DFT results

Compound & Space group & Case & Functional & Remark & Result \\
\hline
Ti3TaSn2 & P-3m1 & neutral Ta vacancy, 54-atom cell & r²SCAN & - & DOS within ~0.4 eV of E_F 0.765 states/eV per atom \\
RuFeSi & Cmcm & point defect Co_Fe, Co doping level: 25% & GGA-PBEsol & - & DOS within ~0.4 eV of E_F 0.912 states/eV per atom; degree of spin polarisation around E_F -21.25 %; net magnetic moment of the simulation cell (spin only) 7.341 μ_B; highest spin moment of any atom 1.903 μ_B \\
SrPt3Si2 & P6/mmm & point defect Sb_Si, Sb doping level: 8.33% & HSE & - & DOS within ~0.4 eV of E_F 0.397 states/eV per atom \\
Cu14ZnIn & P4/mmm & neutral point defect H_i, supercell size: 32 atoms & LDA & - & DOS within ~0.4 eV of E_F 0.276 states/eV per atom \\
La2Rh3ZnSi4 & P-4m2 & neutral point defect Zn_Si (site 1 of 3), supercell size: 40 atoms & r²SCAN & - & DOS within ~0.4 eV of E_F 0.604 states/eV per atom \\
monoclinic niobium(IV) telluride & C2/m & - & vdW-DF2 & - & DOS within ~0.4 eV of E_F 0.481 states/eV per atom \\
CaY2SnN & P4/mmm & neutral point defect B_i, supercell size: 30 atoms & r²SCAN & - & DOS within ~0.4 eV of E_F 0.311 states/eV per atom \\
Mg4IrRhGe2 & P-6m2 & point defect Si_Ge (next to 3 Ir), 1 out of 8 & HSE & doubtful & DOS within ~0.4 eV of E_F 0.197 states/eV per atom \\
Ti4WAl2C3 & R3m & neutral W-on-Ti antisite (site 3 of 4), 40-atom cell & optPBE-vdW & - & DOS within ~0.4 eV of E_F 0.398 states/eV per atom \\
YGaAl2 & P4/mmm & point defect Zn_Al, 1 out of 16 & GGA-PBEsol & - & DOS within ~0.4 eV of E_F 0.331 states/eV per atom \\
Ni11AsSi4 & P4/mmm & middle pair & HSE & - & DOS within ~0.4 eV of E_F 0.454 states/eV per atom \\
δ-Pd2Al3 & - & - & optB88-vdW & - & DOS within ~0.4 eV of E_F 0.241 states/eV per atom \\
Pd6Sn2Te & P-62m & - & GGA-PBEsol & - & DOS within ~0.4 eV of E_F 0.347 states/eV per atom \\
Ti6CN2O3 & P-1 & neutral point defect V_N, supercell size: 36 atoms & HISS & - & DOS within ~0.4 eV of E_F 0.333 states/eV per atom \\
Ti6RhCu & Fmmm & - & HSEsol & - & DOS within ~0.4 eV of E_F 0.647 states/eV per atom \\
Sc4Sb3Se & Pmm2 & neutral point defect V_Se, supercell size: 32 atoms & HISS & - & DOS within ~0.4 eV of E_F 0.322 states/eV per atom \\